Simulation summary

[RPBE on r²SCAN geometries] Ta2N [P-31m, No. 162], chromium diffusion by exchange with a vacancy, Ta-site substitutional–vacancy pair, vacancy also on the Ta site: local magnetic moment on Cr in the transition state = 0 Bohr magnetons
[optB86b-vdW on r²SCAN geometries] MoN [Pnma, No. 62], point defect Cr_Mo: local magnetic moment on Cr = 0.99 Bohr magnetons
[optB86b-vdW on r²SCAN geometries] Ti2N [P42/mnm, No. 136], chromium diffusion by exchange with a vacancy, Ti-site substitutional–vacancy pair, vacancy also on the Ti site: local magnetic moment on Cr in the transition state = 0.35 Bohr magnetons
[optB86b-vdW on r²SCAN geometries] MoP [P-6m2, No. 187], chromium diffusion by exchange with a vacancy, Mo-site substitutional–vacancy pair, vacancy also on the Mo site: local magnetic moment on Cr in the transition state = 0 Bohr magnetons